{"formula": "amorphous Al2O3 on an amorphous InGaZnO4 substrate", "case": "O vacancy with 2 N in place of 2 O beside it (charge +2; 0.8 Å into the amorphous InGaZnO4 from the interface; nearest its centre are N at 1.4 Å, In at 1.6 Å and O at 1.8 Å) in a stack", "xc": "PBEsol on HSE06 geometries", "remark": "atoms' shifts narrowly missed their lab check; one small model of the interface; includes a wider rearrangement of the stack", "defect-induced initial-state In 3d core-level shift for one atom 1.6 Å from the defect center [eV]": 0.27, "defect-induced initial-state O 1s core-level shift for one atom 1.8 Å from the defect center [eV]": 2.48, "defect-induced initial-state In 3d core-level shift for one atom 2.2 Å from the defect center [eV]": 0.43, "defect-induced initial-state Al 2p core-level shift for one atom 2.6 Å from the defect center [eV]": 0.77, "defect-induced initial-state O 1s core-level shift for one atom 2.8 Å from the defect center [eV]": 0.33, "defect-induced initial-state Ga 2p core-level shift for one atom 3.0 Å from the defect center [eV]": 0.93}
{"formula": "Al2O3-covered, arsenic-terminated In0.5Ga0.5As(001)", "case": "As dangling bond (backed by one Al, one Ga and one In) with added OH (charge -1; spin moment 1 μB; 0.1 Å into the In0.5Ga0.5As from the interface; nearest its centre are H at 1.2 Å, O at 1.3 Å and Al at 1.7 Å) in a stack", "xc": "PBEsol on HSE06 geometries", "remark": "atoms' shifts narrowly missed their lab check; one small model of the interface; the alloy is an ordered stand-in; the passivant doesn't stay bonded at the defect; the defect has rebonded away from its first site", "defect-induced initial-state In 3d core-level shift for one atom 3.9 Å from the defect center [eV]": -0.20, "defect-induced initial-state Al 2p core-level shift for one atom 4.0 Å from the defect center [eV]": -0.34, "defect-induced initial-state O 1s binding-energy shift for one atom 4.0 Å from the defect center (lower-valued of 2 site types at that distance) [eV]": -0.37, "defect-induced ΔE_B(O 1s) (initial state, one atom 4.0 Å from the defect center, higher of 2 distinct values there) [eV]": -0.03, "defect-induced initial-state As 3d core-level shift for one atom 4.1 Å from the defect center [eV]": 0.02, "defect-induced initial-state O 1s core-level shift for one atom 4.6 Å from the defect center [eV]": -0.51}